DFT results

An O atom (bonded to 2 In and 1 Zn; 2.73 Å from the defect) at an O vacancy (charge 0; the missing O was bonded to 1 In, 2 Ga and 1 Zn; nearest metals Zn at 1.7 Å, Ga at 1.8 Å, Ga at 1.9 Å, In at 2.5 Å and Zn at 3.7 Å) in InGaZnO4 (amorphous, low density, 5.24 g/cm³) was studied in LAK on r2SCAN geometries (remark: such values missed their lab check; a learned potential made the glass), where its ¹⁷O QCC (C_Q) equals 3.99 MHz.